First-principles data

Compound & Symmetry & Theory & Magnetic anisotropy field μ₀H_K calculated self-consistently with r²SCAN [T] & Dimensionless magnetic hardness calculated self-consistently with r²SCAN & Upper bound on the magnetic energy product calculated self-consistently with r²SCAN [kJ/m³] & μ_0M (r2SCAN) [T] \\
\hline
Fe2NiPt & P4/mmm & r2SCAN & 8.4 & 1.61 & 522 & 1.62 \\